Calculations on Cd2TeSe (P-4m2) with WC (remark: doubtful: it includes the strain energy of another functional's geometry) yield an enthalpy of mixing ΔH_mix from the F-43m end members CdTe and CdSe of 13.80 meV per atom.